Calculated properties

ZnRhHf2 (space group P4/mmm) by r2SCAN → ρλ figure of merit along the worst transport axis 14.3 ×10⁻¹⁶ Ω m²
Ti12ZnIn3 (space group P4/mmm) by r2SCAN → NN Ti–Ti separation 2.85 Å, nearest-neighbour bond length d(Ti–Zn) 2.85 Å, nearest-neighbour bond length d(Ti–In) 2.96 Å
LiGaOS (space group Pmc21) by r2SCAN → nearest-neighbour bond length d(Ga–O) 1.86 Å, nearest-neighbour bond length d(Li–O) 2.07 Å, nearest-neighbour bond length d(Ga–S) 2.25 Å
AlGaMgTe4 (space group I-4) by r2SCAN+rVV10 → 5p-projected electron count per Te site in the occupied bands 4.5, barycentre of the filled part of the Te 5p band referenced to the valence band edge E_v -1.93 eV
ZrNiAs (space group P63/mmc) by r2SCAN → real part of the dielectric function at 633 nm 5.9, dielectric loss factor ε″ at 633 nm wavelength 16
NpPaRb2Se4 (space group P2/m) by r2SCAN+rVV10 → cell volume per atom 31.1 Å³ per atom
ZrFe4Al (space group F-43m) by r2SCAN → imaginary part of the dielectric constant due to interband transitions at 0.5 eV 78, imaginary part of the dielectric constant due to interband transitions at 0.75 eV 66, imaginary part of the dielectric constant due to interband transitions at 1 eV 47, imaginary part of the dielectric constant due to interband transitions at 1.25 eV 34, imaginary part of the dielectric constant due to interband transitions at 1.5 eV 32, imaginary part of the dielectric constant due to interband transitions at 2 eV 24
MgMoF5 (space group C2/c) by r2SCAN+U → crystallographic density D_x 3.79 g cm⁻³
FeMgRb2H6 (space group P-3m1) by r2SCAN + spin-orbit coupling → valence-band spin splitting 0.00 meV, valence-band linear Rashba/Dresselhaus spin-splitting coefficient 0.00 eV Å, conduction-band spin splitting Δ_c 0.00 meV, conduction-band spin-splitting coefficient α 0.00 eV Å
Sr2Mg3Si4 (space group C2/m) by r2SCAN → plasma frequency 1.87 eV, rms Fermi velocity ⟨v_F²⟩^(1/2) 3.31 ×10⁵ m/s, resistivity–mean free path product (ρλ) 50.4 ×10⁻¹⁶ Ω m², lowest Drude plasma frequency 1.39 eV, ħω_p (max) 2.13 eV, ρ × λ (best axis) 41.3 ×10⁻¹⁶ Ω m²
Au2Pd5La (space group I4/mmm) by r2SCAN (remark: metallic, and in good metals electrons carry most of the heat) → B/G ratio 3.79, longitudinal sound velocity 3.79 km/s, shear sound velocity 1.67 km/s, average acoustic velocity 1.89 km/s, characteristic Debye temperature Θ 217 K, minimal lattice thermal conductivity (k_min) 0.59 W/(m K)
telluronevskite (Bi3TeSe2) by r2SCAN+rVV10 → bulk modulus 34 GPa